DFT results

Task: estimate the r2SCAN meta-GGA result for tetragonal PaAuO$_4$ (space group I4/mcm, no. 140).
Answer: volume 12.8 A^3/atom

Task: estimate the r2SCAN+rVV10 result for orthorhombic HfCuCsTe$_3$ (space group Cmcm, no. 63).
Answer: shear modulus G 20 GPa and elastic modulus (E) 49 GPa

Task: estimate the BEEF-vdW, on RPBE's structures result for a (0001) slab of trigonal Co$_2$NiTlS$_6$ (space group P$\bar{3}$1m, no. 162) (slab: large) (remark: relaxed again to a volume 9% larger than its try's).
Answer: adsorption energy ΔE_H calculated with the BEEF-vdW functional -0.19 eV, ΔE_CO* (BEEF-vdW) -0.15 eV and BEEF-vdW adsorption energy difference E$_{ads}$(H) − E$_{ads}$(CO) -0.03 eV

Task: estimate the r2SCAN meta-GGA result for double perovskite ScNaCs$_2$F$_6$.
Answer: density 4.34 g/cm³, signed distance to the hull of all other phases (positive above) -33 meV atom⁻¹ and atomisation energy per atom 4.75 eV per atom